Simulation summary

At the PBEsol+D3(BJ) level, Ca3AsFBr2 (P4/mmm) shows a mean electronic relative permittivity of 4.701, a long-wavelength refractive index (mean over directions) of 2.168 and a birefringence (extraordinary less ordinary index) of 0.144.

According to DFT (PBEsol), hexagonal perovskite barium nickelate (under biaxial strain of +0.75% in the (10-10) plane) (remark: doubtful) has a mean electronic relative permittivity of 6.316 and a long-wavelength refractive index (mean over directions) of 2.513.

According to DFT (PBEsol), Cd6SeTe5 (R3) (remark: doubtful) has a mean electronic relative permittivity of 8.661 and a long-wavelength refractive index (mean over directions) of 2.943.

At the DFT-LDA level, zinc-blende cadmium sulfide (uniaxially strained by +1.6% along [111]) (remark: doubtful) shows a mean electronic relative permittivity of 6.644 and a long-wavelength refractive index (mean over directions) of 2.578. In experiments on unstrained CdS (hawleyite, F-43m), the refractive index is 2.5 (at 589 nm). In experiments on unstrained CdS (zincblende, F-43m), the electronic permittivity is 5.27.

According to r²SCAN+D3(BJ), LaBiO2Se (P21/m) (+3% uniaxial strain along [001], other dimensions held) has a mean electronic relative permittivity of 6.502 and a long-wavelength refractive index (mean over directions) of 2.550.

According to EV93, La2SeSCl2 (Pmn21) has a mean electronic relative permittivity of 6.228 and a long-wavelength refractive index (mean over directions) of 2.496.

According to DFT (r2SCAN), Si3CN4 (Pm) has a mean electronic relative permittivity of 5.190 and a long-wavelength refractive index (mean over directions) of 2.278.

According to DFT (PBEsol), LaRbKCsI6 (R3) has a mean electronic relative permittivity of 3.094, a long-wavelength refractive index (mean over directions) of 1.759 and a birefringence (extraordinary less ordinary index) of 0.009.

According to DFT (PBEsol), CaBaSbF (P4/nmm) (remark: doubtful) has a mean electronic relative permittivity of 6.639 and a long-wavelength refractive index (mean over directions) of 2.577.

According to DFT (PBEsol), BeCd2Te3 (P3m1) (-2.4% biaxial strain in the (0001) plane) (remark: doubtful) has a mean electronic relative permittivity of 8.643 and a long-wavelength refractive index (mean over directions) of 2.940.

At the DFT (PBEsol) level, Au2RbKCs2P2 (Pm) (remark: doubtful) shows a mean electronic relative permittivity of 7.226 and a long-wavelength refractive index (mean over directions) of 2.688.

At the r²SCAN+D3(BJ)-ATM level, Y2H2O2SeS (Pm) shows a mean electronic relative permittivity of 4.111 and a long-wavelength refractive index (mean over directions) of 2.028.

According to r²SCAN+D3(BJ)-ATM, LiNbO3-type MgTiO3 (R3c) (-1% uniaxial strain along [11-20]) has a mean electronic relative permittivity of 4.691 and a long-wavelength refractive index (mean over directions) of 2.166. Measurements on unstrained MgTiO3 (geikielite (hexagonal), R-3) find a refractive index of 2.19 (mean index).

At the SG4 level, GaFrO2 (I-42d) (under biaxial strain of -2.4% in the (001) plane) shows a mean electronic relative permittivity of 3.838, a long-wavelength refractive index (mean over directions) of 1.959 and a birefringence (extraordinary less ordinary index) of -0.003.

According to DFT (PBEsol), MgZn3S3Te (Amm2) (remark: doubtful) has a mean electronic relative permittivity of 6.306 and a long-wavelength refractive index (mean over directions) of 2.511.

According to r²SCAN+D4, Be4ZnS2Se3 (Imm2) has a mean electronic relative permittivity of 5.496 and a long-wavelength refractive index (mean over directions) of 2.344.

At the DFT (PBEsol) level, Ca3Sr3GeO8 (C2/m) shows a mean electronic relative permittivity of 3.704 and a long-wavelength refractive index (mean over directions) of 1.925.

At the DFT (PBEsol) level, SnTi2PbO6 (Amm2) (under biaxial strain of +2.4% in the (001) plane) (remark: doubtful) shows a mean electronic relative permittivity of 7.154 and a long-wavelength refractive index (mean over directions) of 2.675.

According to DFT (r2SCAN), MgZn5Te2Se4 (Cm) (remark: doubtful) has a mean electronic relative permittivity of 6.444 and a long-wavelength refractive index (mean over directions) of 2.539.

According to DFT (r2SCAN), BaSr2H3O3Br3 (R3) has a mean electronic relative permittivity of 2.989, a long-wavelength refractive index (mean over directions) of 1.729 and a birefringence (extraordinary less ordinary index) of -0.038.

According to DFT-LDA, Zn2AsN3 (Cmc21) has a mean electronic relative permittivity of 6.230 and a long-wavelength refractive index (mean over directions) of 2.496.

At the DFT (PBEsol) level, Al3In4P6Sb (Cm) (remark: doubtful) shows a mean electronic relative permittivity of 10.55 and a long-wavelength refractive index (mean over directions) of 3.247.

At the AK13 level, Rb2Ca2SbBi (P4mm) (on the lattice of K2Ca2SbBi) shows a mean electronic relative permittivity of 5.044 and a long-wavelength refractive index (mean over directions) of 2.246.

At the DFT-LDA level, In2SeCl4 (I4/mmm) (remark: doubtful) shows a mean electronic relative permittivity of 5.479 and a long-wavelength refractive index (mean over directions) of 2.341.